Within HISS, a (010)-oriented AsGaInP surface (Pmm2, orthorhombic) (thickness t = 14.2 Å) is found to have a calculated smallest valence-to-conduction band gap at the same k-point of 1.706 eV.
A titanium atom occupying a scandium lattice site (Ti$_\text{Sc}$) (site 1 of 3) in MgPt$_{2}$Sc$_{3}$ (Pmc2$_{1}$, orthorhombic) (sublattice concentration 1/12) was studied in r2SCAN+SOC, where its N(E) within ~0.4 eV of E$_{F}$ equals 0.732 states/eV per atom.
a (100)-oriented Ba$_{2}$CuN$_{2}$ surface (I4/mmm, tetragonal) (thickness t = 4.0 Å) was studied in r2SCAN+SOC, where its N(E) within ~0.2 eV of E$_{F}$ equals 1.107 states/eV per atom.
Within r²SCAN, the neutral gallium vacancy (V$_\text{Ga}$) (site 1 of 3) in Ag$_{2}$Ga$_{7}$Sr$_{3}$ (C2/m, monoclinic) (36-atom supercell, elemental reference states) is found to have a formation enthalpy of 1.27 eV.
Within PBEsol+DMFT, a (11-20)-oriented KS$_{2}$Ti surface (R3m, rhombohedral) (thickness t = 3.5 Å) (remark: doubtful: the cell's symmetry or starting geometry may have kept it from a lower structure) is found to have a calculated band gap of 0.00 eV.
Within r²SCAN, GeNbTa (Pnma, orthorhombic) is found to have a formation enthalpy of -0.47 eV/atom.
Within r²SCAN, a (11-20)-oriented ordered Ba$_{0.5}$Sr$_{0.5}$Te surface (R3m, rhombohedral) (thickness t = 9.4 Å) is found to have a calculated smallest valence-to-conduction band gap at the same k-point of 2.313 eV.
Within r²SCAN, the neutral calcium vacancy (V$_\text{Ca}$) in CaGeN (P4/nmm, tetragonal) (supercell size: 24 atoms) is found to have a N(E) within ~0.4 eV of E$_{F}$ of 0.172 states/eV per atom.